Computed values

| compound | case | theory | remark | molecular E_ads, negative for exothermic adsorption [eV] |
|---|---|---|---|---|
| methylated amorphous SiO2 (a model of SiOCH), with 2.8 Si-CH3 and 1.4 OH per nm² | tricarbonyl(trimethylenemethane)ruthenium adsorbed on a full inhibitor layer of 1,3-dimethylimidazol-2-ylidene (bound by IMe + H* → C5H9N2*; 0.7 per nm²), 1.45 nm² cell | ωB97M-V//r2SCAN+rVV10 | not checked against measurements; one patch of a glass that a learned potential made; the slab may have a lower form | -0.59 |